Computed values

Q: What does r2SCAN, of the electrons alone, at long wavelengths give for Mg(HCO2)2 (P21/c)?
A: The refractive index n is 1.540 and the birefringence δ is 0.150.

Experimentally, HfF4 (C2/c) has a size of the birefringence of 0.04 (at 589 nm).
Task: estimate the r2SCAN, of the electrons alone, at long wavelengths result for tetragonal HfF₄.
Answer: refractive index n 1.615 and birefringence δ 0.001

Q: What does r2SCAN, of the electrons alone, at long wavelengths give for NdNbO₄ (P2₁/c)?
A: The refractive index n is 2.208 and the birefringence δ is 0.079.

Q: What does r2SCAN, of the electrons alone give for BeSbAs (Pna2₁)?
A: The refractive index n is 3.372 and the birefringence δ is 0.156.

As measured, CaNb2O6 (fersmite, Pbcn) has a refractive index of 2.08 (at 589 nm, middle principal value, natural mineral, about 6 wt% rare-earth oxides and 2 wt% TiO2).
Task: estimate the HSE06, of the electrons alone, at long wavelengths result for CaNb2O6 (P-3).
Answer: refractive index n 1.968 and birefringence δ 0.353

Task: estimate the r2SCAN, of the electrons alone, at long wavelengths result for alpha-Zn₂V₂O₇.
Answer: refractive index n 2.037 and birefringence δ 0.058

Q: What does r2SCAN, of the electrons alone, at long wavelengths give for NaLi₂BrCl₂ (Cmc2₁)?
A: The refractive index n is 1.546 and the birefringence δ is 0.016.

Experiment gives K2Sr(SO4)2 (R-3m) a refractive index of 1.569 (kalistrontite, at 589 nm).
Q: What does r2SCAN, of the electrons alone, at long wavelengths give for K₂Sr(SO₄)₂ (R3̄m)?
A: The refractive index n is 1.576 and the birefringence δ is 0.022.

Q: What does r2SCAN, of the electrons alone give for Ge2SiC3 (Cmc21)?
A: The refractive index n is 2.697 and the birefringence δ is 0.051.

Q: What does r2SCAN, of the electrons alone, at long wavelengths give for NaBaIrH6 (F-43m)?
A: The refractive index n is 1.864 and the birefringence δ is 0.000.

Q: What does r2SCAN, of the electrons alone, at long wavelengths give for CuPtPS₂ (Cmc2₁)?
A: The refractive index n is 4.197 and the birefringence δ is 0.206.

Task: estimate the r2SCAN, of the electrons alone, at long wavelengths result for LuO(OH) (P2₁/m).
Answer: refractive index n 1.893 and birefringence δ 0.069

Q: What does r2SCAN, of the electrons alone, at long wavelengths give for KLi₂PS₄ (I4̄2m)?
A: The refractive index n is 1.959 and the birefringence δ is 0.003.

Task: estimate the r2SCAN, of the electrons alone, at long wavelengths result for LiTbW₂O₈ (C2).
Answer: refractive index n 1.966 and birefringence δ 0.015

Task: estimate the r2SCAN, of the electrons alone, at long wavelengths result for Pb₃TiO₆ (R3).
Answer: refractive index n 2.321 and birefringence δ 0.241

Q: What does r2SCAN, of the electrons alone, at long wavelengths give for BaAg2O4 (I41/a)?
A: The refractive index n is 2.650 and the birefringence δ is 0.573.

Q: What does r2SCAN, of the electrons alone, at long wavelengths give for NbReO₆ (R3)?
A: The refractive index n is 2.394 and the birefringence δ is 0.155.

Task: estimate the r2SCAN, of the electrons alone, at long wavelengths result for NaTiO(AsO4) (Cc).
Answer: refractive index n 1.968 and birefringence δ 0.200

Q: What does r2SCAN, of the electrons alone, at long wavelengths give for MgAs₂P₂ (P2₁/c)?
A: The refractive index n is 3.170 and the birefringence δ is 0.328.

Task: estimate the r2SCAN, of the electrons alone, at long wavelengths result for Na3Ga5S6 (C2/m).
Answer: refractive index n 2.331 and birefringence δ 0.159

Experimentally, SrF2 (Fm-3m) has a refractive index of 1.442 (at 589 nm, 298 K).
Task: estimate the r2SCAN, of the electrons alone, at long wavelengths result for cubic SrF₂.
Answer: refractive index n 1.469 and birefringence δ 0.000

Q: What does r2SCAN, of the electrons alone, at long wavelengths give for cubic perovskite CsCdF₃?
A: The refractive index n is 1.585 and the birefringence δ is 0.000.

As measured, BaTiO3 (P4mm) has a refractive index of 2.365 (at 546 nm) and a size of the birefringence of 0.07 (single crystal).
Q: What does r2SCAN, of the electrons alone, at long wavelengths give for BaTiO₃ (C222₁)?
A: The refractive index n is 2.205 and the birefringence δ is 0.177.

Task: estimate the r2SCAN, of the electrons alone, at long wavelengths result for K₂BaTa₂O₇ (I4/mmm).
Answer: refractive index n 1.984 and birefringence δ 0.135

Task: estimate the r2SCAN, of the electrons alone result for AlRhO₃ (P6₃/mmc).
Answer: refractive index n 2.361 and birefringence δ 0.503

Task: estimate the r2SCAN, of the electrons alone, at long wavelengths result for KInS₂ (R3̄m).
Answer: refractive index n 2.242 and birefringence δ 0.320

Q: What does r2SCAN, of the electrons alone, at long wavelengths give for LuAlF6 (P21/m)?
A: The refractive index n is 1.515 and the birefringence δ is 0.026.

Q: What does r2SCAN, of the electrons alone, at long wavelengths give for Ag3AuS2 (I4132)?
A: The refractive index n is 3.240 and the birefringence δ is 0.000.

Q: What does r2SCAN, of the electrons alone, at long wavelengths give for TlAgTe (F4̄3m)?
A: The refractive index n is 4.361 and the birefringence δ is 0.000.

Q: What does r2SCAN, of the electrons alone give for KGaO₂ (Ima2)?
A: The refractive index n is 1.710 and the birefringence δ is 0.018.

Task: estimate the r2SCAN, of the electrons alone result for BePH (P4/nmm).
Answer: refractive index n 2.286 and birefringence δ 0.403

Task: estimate the r2SCAN, of the electrons alone, at long wavelengths result for P4S (Amm2).
Answer: refractive index n 2.327 and birefringence δ 0.664